First-principles data

the reaction HCOOH* → HCO* + OH* on Ru(10-15) precovered with 1.8 (EtCp) per nm², 1.69 nm² cell
functional: harmonic transition-state theory on r²SCAN+rVV10//rev-vdW-DF2
remark: the same calculation in rev-vdW-DF2 missed its lab check on clean surfaces' barriers; any barrier to entering the layer is left out
log10 of the unblocked reaction probability per gas-surface encounter at 300 °C (no blocking by the layer): 0.0

NH3(a) → NH2(a) + H(a) on the Mo(321) surface with a preadsorbed chlorine density of 7.2 atoms/nm², supercell area of 1.11 nm²
functional: harmonic transition-state theory on rev-vdW-DF2
remark: this method missed its lab check on clean surfaces' barriers; any barrier to entering the layer is left out
log10 of the unblocked reaction probability per gas-surface encounter at 300 °C (no blocking by the layer): -1.2

reaction Rh(MeCp)(chd)* → Rh(cyclo[CH2CHCHCHCHCH])(MeCp)* + H* on Rh(111) precovered with 7.6 CO per nm², 1.57 nm² cell, chd: 1,3-cyclohexadiene
functional: harmonic transition-state theory on rev-vdW-DF2
remark: this method missed its lab check on clean surfaces' barriers; the barrier may be too high, as the path starts above the reactants' lowest state; any barrier to entering the layer is left out; may be too fast, as any rise to the separated fragments isn't counted
log10 of the unblocked reaction probability per gas-surface encounter at 300 °C (no blocking by the layer): 0.0

(CH3)2NNH2* → CH3N(CH2)NH2* + H* step on an Ir(111) slab with 2.5 Me-amd per nm² already adsorbed, 1.61 nm² cell, Me-amd: N,N'-dimethylacetamidinate
functional: harmonic transition-state theory on optB88-vdW//rev-vdW-DF2
remark: the same calculation in rev-vdW-DF2 missed its lab check on clean surfaces' barriers; any barrier to entering the layer is left out; may be too fast, as any rise to the separated fragments isn't counted
log10 of the unblocked reaction probability per gas-surface encounter at 300 °C (no blocking by the layer): -3.0

reaction Si3H8* → SiH3SiH2* + SiH3* on Si-terminated Mo3Si(110) precovered with 3.7 N(CH3)2 per nm², supercell area of 1.35 nm²
functional: harmonic transition-state theory on RPBE//rev-vdW-DF2
remark: the layer rearranges into a higher form than its reference, and a lower one may exist; the search may have missed a lower arrangement of the layer
log10 of the unblocked reaction probability per gas-surface encounter at 300 °C (no blocking by the layer): -9.3

the reaction Ni(acac)2* → Ni(acac)* + acac* on Ni/Si-terminated NiSi(111) precovered with 2.6 Si per nm², 1.54 nm² cell, acac: acetylacetonate
functional: harmonic transition-state theory on RPBE//rev-vdW-DF2
remark: DFT didn't follow the whole path; may be too fast, as any rise to the separated fragments isn't counted
log10 of the probability of reaction per surface impingement from the gas at 300 °C: -12.1